DFT results

Formula & Space group & Case & Method & Remark & Work function Φ [eV] & measured \\
\hline
(110)-oriented tetragonal Hf4 Mg1 N5 surface & I4/m, tetragonal & slab thickness = 10.0 Å & HSE12s & - & 2.72 & - \\
(110)-oriented cubic Mg1 Pd2 Sb1 surface & Fm-3m, cubic & slab thickness = 4.6 Å & HSE03+SOC & - & 4.08 & - \\
(11-20)-oriented hcp Au surface & - & slab thickness = 7.1 Å & HSE03 & doubtful & 4.93 & Au (Fm-3m): work function = 4.9 eV (293 K, typical value) \\
(10-10)-oriented hexagonal Ge1 Ni1 Zr1 surface & P63mc, hexagonal & slab thickness = 3.5 Å & HSE & - & 4.53 & - \\
(100)-oriented tetragonal Co1 Rh1 Ta1 Zn1 surface & I-4m2, tetragonal & slab thickness = 4.0 Å & HSE12+SOC & - & 4.75 & - \\
(010)-oriented monoclinic V9 W1 surface & P21/m, monoclinic & slab thickness = 8.4 Å & r2SCAN+SOC & - & 4.88 & - \\
(100)-oriented tetragonal Ca1 Ge1 Ir2 Ti1 surface & I-4m2, tetragonal & slab thickness = 8.1 Å & r2SCAN+D3(BJ)+SOC & - & 3.72 & - \\
Pd1 Pt1 Te4 & - & (110) surface slab, about 12 Å thick, orientation given in the ordered crystal's axes, with selenium in place of the outermost tellurium & HSE & - & 4.95 & - \\